Computed values

optB88-vdW//rev-vdW-DF2 predicts that the reaction CH3CH(CH2)CH3* → CH3C(CH2)CH3* + H* on Al-terminated θ-CuAl2(001) precovered with 2.7 (Cp) per nm² (1.83 nm² cell) (remark: the same calculation in rev-vdW-DF2 missed its lab check on clean surfaces' barriers; the layer rearranges into a higher form than its reference, and a lower one may exist) has an activation barrier relative to the adsorbed reactant of 1.21 eV and a reverse barrier referenced to the products adsorbed separately of 1.28 eV.
r2SCAN+rVV10//rev-vdW-DF2 gives the reaction AlI2* → AlI* + I* on Al-terminated NiAl(100) (remark: the same calculation in rev-vdW-DF2 missed its lab check; an adsorbate has partly split) an activation barrier relative to the adsorbed reactant of 0.07 eV.
r2SCAN+rVV10//rev-vdW-DF2 gives the reaction Rh(hfac)(CO)2* → Rh(hfac)(CO)* + CO* on Rh(111) precovered with 2.5 CH3 per nm² (1.57 nm² cell, hfac: hexafluoroacetylacetonate) (remark: the same calculation in rev-vdW-DF2 missed its lab check on clean surfaces' barriers; the search may have missed a lower arrangement of the layer; the slab's lower magnetic state isn't used) an activation barrier relative to the adsorbed reactant of 0.65 eV, an apparent activation barrier, referenced to the gas-phase reactant of -3.61 eV and a difference in gas-referenced transition-state energy between the covered and clean surfaces (covered − clean) of 0.21 eV.
rev-vdW-DF2 predicts that the elementary step MoF$_{6}$* → MoF$_{5}$* + F* on CH$_{3}$-covered Mo(321) with 5.4 preadsorbed CH$_{3}$ per nm² (surface cell area 1.11 nm²) (remark: this method missed its lab check on clean surfaces' barriers; it may split as it lands; further bonds break past the saddle) has an activation barrier relative to the adsorbed reactant of 0.00 eV.
optB88-vdW//rev-vdW-DF2 gives CH$_{3}$C(C)C(CH)CH$_{3}$(a) → CH$_{3}$C(C)C(C)CH$_{3}$(a) + H(a) on RuAl(110)-Al/Ru (remark: the same calculation in rev-vdW-DF2 missed its lab check) an activation barrier relative to the adsorbed reactant of 0.20 eV.
r2SCAN+rVV10//rev-vdW-DF2 gives the reaction Hf(CH3O)(MeCp)2(CH3)(NH3)* → Hf(CH3O)(MeCp)2(CH3)* + NH3* on Hf/N-terminated HfN(100) (remark: the same calculation in rev-vdW-DF2 missed its lab check; the barrier may be far too high, as the path may not begin at the reactant's lowest pose; only an estimate, as no saddle converged) an activation barrier relative to the adsorbed reactant of 1.34 eV.
r2SCAN+rVV10//rev-vdW-DF2 predicts that the reaction Ti(HN(CH3)2)(N(CH3)2)2Cp(NH)* → Ti(N(CH3)2)2Cp(NH)* + HN(CH3)2* on N/Ti-terminated TiN(100) (remark: the same calculation in rev-vdW-DF2 missed its lab check; only an estimate, as no saddle converged) has an activation barrier relative to the adsorbed reactant of 0.30 eV.
optB88-vdW//rev-vdW-DF2 predicts that loss of a C atom from CCC* to the Ni(111) surface, leaving C2* + C* (remark: the same calculation in rev-vdW-DF2 missed its lab check; the surface itself rearranges) has an activation barrier relative to the adsorbed reactant of 1.46 eV.
r2SCAN+rVV10//rev-vdW-DF2 gives the reaction NiCp(NO)* → Ni(cyclo[CCHCHCHCH])(NO)* + H* on Ni/Si-terminated NiSi(111) precovered with 4.3 I per nm² (surface cell area 1.16 nm²) (remark: the same calculation in rev-vdW-DF2 missed its lab check on clean surfaces' barriers; the layer rearranges into a higher form than its reference, and a lower one may exist; the barrier may be too high, as the path starts above the reactants' lowest state) an activation barrier relative to the adsorbed reactant of 2.15 eV.
r2SCAN+rVV10//rev-vdW-DF2 gives the reaction Al(iPr-amd)(C2H5)2* → Al(C2H5)2* + iPr-amd* on Al/Cu-terminated η2-CuAl(001) (axes b < c < a) (iPr-amd: N,N'-diisopropylacetamidinate) (remark: the same calculation in rev-vdW-DF2 missed its lab check) an activation barrier relative to the adsorbed reactant of 0.01 eV and an apparent activation barrier, referenced to the gas-phase reactant of -1.30 eV.
RPBE//rev-vdW-DF2 predicts that the reaction Co(tmeda)Cl2* → Co(CH3N(CH2)CH2CH2N(CH3)CH3)Cl2* + H* on Co/Si-terminated CoSi(100) precovered with 3.8 I per nm² (1.56 nm² cell, tmeda: tetramethylethylenediamine) (remark: the search may have missed a lower arrangement of the layer) has an activation barrier relative to the adsorbed reactant of 2.21 eV.
RPBE//rev-vdW-DF2 gives the reaction Ir(CH2CHCH2)3* → Ir(CH2CHCH2)2(CH2CHCH)* + H* on Ir(111) (remark: the reactant is unbound in this method, so this means little) an activation barrier relative to the adsorbed reactant of 0.74 eV.
r2SCAN+rVV10//rev-vdW-DF2 predicts that the reaction cyclo[CH(SiI3)CHCHCHCH]* → cyclo[CH(SiI2)CHCHCHCH]* + I* on Mo/Si-terminated tetragonal MoSi2(110) (remark: the same calculation in rev-vdW-DF2 missed its lab check; an earlier saddle may be higher) has an activation barrier relative to the adsorbed reactant of 0.23 eV and an apparent activation barrier, referenced to the gas-phase reactant of -2.66 eV.
r2SCAN+rVV10//rev-vdW-DF2 predicts that the reaction TiCpCl3* → Ti(cyclo[CCHCHCHCH])Cl3* + H* on Al-terminated Al3Ti(110) precovered with 2.9 CH3CH(CH2)CH3 per nm² (1.4 nm² cell) (remark: the same calculation in rev-vdW-DF2 missed its lab check on clean surfaces' barriers; the program warned about an electronic state; the layer rearranges into a higher form than its reference, and a lower one may exist; the search may have missed a lower arrangement of the layer) has an activation barrier relative to the adsorbed reactant of 1.04 eV.
optB88-vdW//rev-vdW-DF2 predicts that the cleavage of adsorbed SiBrI$_{2}$ into adsorbed SiI$_{2}$ and one Br adatom on the Si-terminated (021) face of TiSi$_{2}$ in the C49 structure (lattice constants ordered a < c < b) (remark: the same calculation in rev-vdW-DF2 missed its lab check; the surface itself rearranges; an adsorbate has partly split) has an activation barrier relative to the adsorbed reactant of 0.36 eV.
optB88-vdW//rev-vdW-DF2 gives the splitting of surface-bound AlH(N(CH$_{3}$)$_{2}$) into surface-bound AlH and N(CH$_{3}$)$_{2}$ fragments on the Al-terminated (10$\bar{1}$1) face of Ni$_{2}$Al$_{3}$ (remark: the same calculation in rev-vdW-DF2 missed its lab check) an activation barrier relative to the adsorbed reactant of 0.66 eV.